Calculated properties

DFT (PBEsol) predicts that Cd2PbGeAs4 [I-4] has a formation energy of 0.01 eV/atom.